Computed values

compound	space group	theory	remark	result
Sr₂NiP	Amm2	r2SCAN	-	volumetric mass density 4.332 g/cm3; mean nearest-neighbour (NN) spacing 2.634 Å; cell parameter a 4.199 Å; unit cell dimension b 4.525 Å; unit-cell parameter c 10.69 Å; mean Sr-site bond distance (CN = 13) 3.481 Å
K₂ZrF₆	P3̄1m	r2SCAN+D3(BJ)-ATM	without LO-TO splitting	highest optical phonon frequency at Γ 577 cm-1
Ba₃CaMg₂	P4/mmm	PBEsol+U+SOC	-	computed VBM–CBM gap 0.00 eV
Pb3S2Se	Immm	optB88-vdW	-	formation energy -0.74 eV atom⁻¹